{"formula": "Nb2W3Mo2 (0001)", "sg": "R-3m", "case": "terminated by W over W and, on the other side, terminated by Nb over Mo", "xc": "DFT-r2SCAN", "mean surface energy γ [J/m²]": 3.35, "average of the principal surface stresses (mean of both faces, tension positive) [N/m]": 2.5}
{"formula": "SrAu2InAl (001)", "sg": "P4/nmm", "case": "terminated by half a plane of Au over Sr and, on the other side, terminated by half a plane of Au over 2 In", "xc": "DFT-r2SCAN", "mean surface energy γ [J/m²]": 0.99, "average of the principal surface stresses (mean of both faces, tension positive) [N/m]": -0.2}
{"formula": "SmCrGe3 (0001)", "sg": "P63/mmc", "case": "terminated by SmGe3 over Cr and, on the other side, terminated by Cr over SmGe3", "xc": "DFT-r2SCAN", "mean surface energy γ [J/m²]": 1.06, "average of the principal surface stresses (mean of both faces, tension positive) [N/m]": 0.4}
{"formula": "BaGaN (001)", "sg": "C2/m", "case": "terminated by half a plane of Ba over N and, on the other side, terminated by half a plane of Ba over 2 Ga", "xc": "DFT-r2SCAN", "mean surface energy γ [J/m²]": 0.87, "average of the principal surface stresses (mean of both faces, tension positive) [N/m]": 0.1}
{"formula": "LaAgIn5 (100)", "sg": "P4/mmm", "case": "terminated by LaAgIn2 over 3 In and, on the other side, terminated by 3 In over LaAgIn2", "xc": "DFT-r2SCAN", "mean surface energy γ [J/m²]": 0.67, "average of the principal surface stresses (mean of both faces, tension positive) [N/m]": 1.5}
{"formula": "B2 RuAl", "sg": "Pm-3m", "case": "(100) surface, ending in Al over Ru and, on the other side, ending in Ru over Al", "xc": "DFT-r2SCAN", "mean surface energy γ [J/m²]": 2.80, "average of the principal surface stresses (mean of both faces, tension positive) [N/m]": 0.0}
{"formula": "Ba2YWO6 (010)", "sg": "C2/m", "case": "terminated by O over 2 Ba and, on the other side, terminated by YWO4 over O", "xc": "r2SCAN+U", "mean surface energy γ [J/m²]": 1.07, "offset of occupied surface levels above the VB edge [eV]": 0.37, "average of the principal surface stresses (mean of both faces, tension positive) [N/m]": 0.6}
{"formula": "Cu10Sn3", "sg": "P63/m", "case": "(10-11) surface, ending in Sn over Cu and, on the other side, ending in 2 Cu over Cu", "xc": "DFT-r2SCAN", "mean surface energy γ [J/m²]": 1.21, "average of the principal surface stresses (mean of both faces, tension positive) [N/m]": 1.8}